{"formula": "double perovskite Tb2NiMnO6", "case": "at 600 K", "xc": "r2SCAN+U", "lattice thermal conductivity along the a axis [W/(m·K)]": 3.5, "LTC along the b-axis [W/(m·K)]": 3.4, "κ_lat (c axis) [W/(m·K)]": 3.7}